Simulation summary

compound  space group  system  functional  remark  result
SrAl2TiO6  R32  on the lattice of SrAl2ZrO6  r²SCAN  -  electron effective mass 1.41 m_0
Ag3Zn2F7  #139  16 GPa  GGA-PBEsol  -  cell volume per atom 11 A^3/atom
RuIr3O8  #71  biaxial ε∥ = -3%, (100) plane  vdW-DF  -  cell volume per atom 11 A^3/atom
ordered MoS0.5Se1.5  #8  1 GPa  r2SCAN+rVV10  -  largest Se–ligand distance in the first coordination shell 2.636 Å; (V − V0)/V0 -2.923 %
Rb2Ag2SnSe4  #21  -  GGA-PBEsol  -  electron effective mass 0.18 m_0
Li2CaZrAs4  #99  biaxial ε∥ = +0.75%, (110) plane  LAK  -  density of states within about 0.2 eV of the Fermi energy 0.316 states/eV per atom; E(ε) − E(0) 0.704 meV/atom; mean biaxial stress (tension positive) 0.746 GPa
Li2PbSnS2Se2  #3  P2 ordered phase, 44% dissimilar pairs  HLE16  -  calculated band gap Eg 2.3 eV
MnFeAu4Pd3  #2  P-1 ordered phase, 67% dissimilar pairs  PET-OMat-S (machine-learned potential)  -  formation energy -0.1 eV/atom
LaPt  #194  -  PET-OMat-S (machine-learned potential)  -  bulk modulus B0 81 GPa
FeRhAu  #129  -  MACE-MPA-0 (machine-learned potential)  -  formation energy 0.1 eV/atom
La2RhIn8  #123  shear strain of +1.5% between the [001] and [110] directions  optB88-vdW  -  density of states within about 0.4 eV of the Fermi energy 0.436 states/eV per atom
BaLa2CuS5  #140  -  PET-OMat-S (machine-learned potential)  -  lowest optical phonon frequency at Γ (imaginary shown as negative) 55.80 cm^-1
Rb2NaNF6  #225  -  r2SCAN+D3(BJ)  -  electron effective mass 1.55 m_0
LaIrPb2  Cmcm  -  BEEF-vdW  doubtful: it includes the strain energy of another functional's geometry  formation energy -0.2 eV/atom
YAg2Al2  #139  -  GGA-PBEsol  -  cell volume per atom 20 A^3/atom
Hf2Ni6B  #225  -  GGA-PBEsol  -  cell volume per atom 12 A^3/atom